Computed values

Q: What does r²SCAN+rVV10 give for wurtzite AlN with Yb on 16.7% of the cation sites (stress-free, one quasi-random Al40Yb8N48 cell, lowest unconstrained path found for polarization reversal in 48 formula units) (remark: not checked against measurements)?
A: The ferroelectric switching barrier is 74.6 meV per formula unit.